DFT results

[r2SCAN+rVV10] Cs₃Ag₂PbBr₉ in P-3m1: Ag 4d PDOS at EF (states/eV/Ag atom) = 0.64, Pb 6s PDOS at EF (states/eV/Pb atom) = 0.21, Pb 6p PDOS at EF (states/eV/Pb atom) = 0.099, Br 4p PDOS at EF (states/eV/Br atom) = 0.37
[DFT-r2SCAN] Ca₂Pt in P-62m: average volume of calcium atoms by Bader partitioning = 15.6 Å^3, average volume of platinum atoms by Bader partitioning = 45.9 Å^3